Task: estimate the GGA-PBEsol result for silver tin fluoride (AgSnF₃) [P1, #1].
Answer: lowest zone-center optical phonon frequency (negative if imaginary) 42.15 cm⁻¹, average ε∞ 4.182 and static refractive index n(0) averaged over directions 2.045

Q: What does r²SCAN give for silver lead oxide (Ag₂PbO₂) [C2/c, #15] (-2.4% isotropic strain within the (010) plane)?
A: The lowest zone-center optical phonon frequency (negative if imaginary) is 33.95 cm⁻¹, the average ε∞ is 6.883 and the static refractive index n(0) averaged over directions is 2.624.

Q: What does GGA-PBEsol give for strontium gallium hydride (SrGaH₅) [P2₁, #4] (remark: without LO-TO splitting)?
A: The top zone-centre optical mode is 1925 cm⁻¹.

Task: estimate the GGA-PBEsol result for cadmium magnesium telluride (Cd₃Mg₂Te₅) [R3m, #160] (remark: without LO-TO splitting).
Answer: top zone-centre optical mode 268 cm⁻¹